{"formula": "In3Ga2P5", "sg": "Imm2", "xc": "revPBE", "remark": "doubtful: it includes the strain energy of another functional's geometry", "energy of formation [eV/atom]": -0.31}
{"formula": "GaAl4BAs6", "sg": "Cm", "xc": "DFT-PBE", "energy of formation [eV/atom]": -0.28}